Computed values

Compound  Symmetry  Functional  Result  measured
Pb2ThSi2O8  R-3m  r2SCAN+rVV10  lowest optical vibration at Γ -111 cm⁻¹; highest vibration at Γ, with the longitudinal shift 1038 cm⁻¹  -
BaSrGa2  Amm2  r2SCAN  volume 33.7 Å³ per atom  -
Ag3TeSe3Cl  R3m  r2SCAN+rVV10  volume 27.4 Å³ per atom  -
K2O2  Cmce  r2SCAN  hole mass in the heaviest direction 12.23 mₑ; holes' distance to the next band at their edge 0.03 eV; electrons' least distance to the next band, among the states near their edge 1.00 eV; holes' least distance to the next band, among the states near their edge 0.00 eV  -
BaPb3Ti4O12  I4mm  HSE06  density 6.93 g/cm³; energy above competing phases 10 meV/atom  -
L10 CoPd  -  r2SCAN  net magnetic moment 1.19 μB per atom  CoPd (phase not stated): saturation moment per atom = 1.16 μB
Ti2AlO  P63/mmc  PBEsol with the coupling to phonons  Sommerfeld coefficient γ 10.66 mJ/(mol K²)  -
Co2CuGa2Ge  Cmmm  r2SCAN  density 7.69 g/cm³; energy above competing phases 57 meV/atom; cohesive energy 3.90 eV/atom; states at Fermi level 0.63 per eV per atom  -